The (20-1) facet of monoclinic Ag2In2Se3S (C2) (outermost layer Se, subsurface In, Se and In, from the bulk band edges) was studied in r2SCAN+rVV10, where its electron affinity equals 5.18 eV. Within HSE06 hybrid DFT, the (110) facet of tetragonal Ba2CuGe2O7 (P-421m) (outermost layer Ba, subsurface 2 O, from the bulk band edges) is found to have an electron affinity of 1.46 eV. The (001) surface of Be2Ge2AsP3 (C2) (ending in half a plane of As over Be, from the bulk band edges) was studied in r2SCAN meta-GGA, where its electron affinity equals 3.82 eV. Within r2SCAN meta-GGA, the (010) surface of CuGaTeS (Cc) (ending in Ga over TeS, from the bulk band edges) is found to have an electron affinity of 4.04 eV.